DFT results

Task: estimate the PBEsol result for AgAuLaGe₂ in #119.
Answer: enthalpy of formation -0.60 eV/atom

Q: What does PBEsol give for ordered Zn₀.₇₅Cd₀.₂₅S₀.₂₅Se₀.₂₅Te₀.₅ in #8?
A: The enthalpy of formation is -0.51 eV/atom.

Q: What does r2SCAN+SOC give for PtK₂Sb₂ in #63?
A: The enthalpy of formation is -0.56 eV/atom.

Q: What does r2SCAN give for In3Al3P5Sb in Cm?
A: The enthalpy of formation is -0.45 eV/atom.

Task: estimate the PBEsol result for Nb₃Mo₂TiC₃ in #146.
Answer: enthalpy of formation -0.48 eV/atom

Task: estimate the PET-OMAD-S (machine-learned potential) result for GaIrHfMg in #216.
Answer: enthalpy of formation -0.50 eV/atom

Q: What does PBEsol give for Pd₂CaPSb in #107?
A: The enthalpy of formation is -0.77 eV/atom.

Q: What does OFR2 give for ZrMgSi in P-6m2?
A: The enthalpy of formation is -0.24 eV/atom.

Task: estimate the r2SCAN result for Cr₂LuSi₂ in #139.
Answer: enthalpy of formation -0.53 eV/atom

Task: estimate the PBEsol result for AuBa₂Sb in #123.
Answer: enthalpy of formation -0.84 eV/atom

Task: estimate the revTPSS result for GaSc₅N₆ in #47 (remark: doubtful: it includes the strain energy of another functional's geometry).
Answer: enthalpy of formation -1.66 eV/atom

Q: What does r2SCAN give for CuZnSr₄O₆ in #12?
A: The enthalpy of formation is -2.38 eV/atom.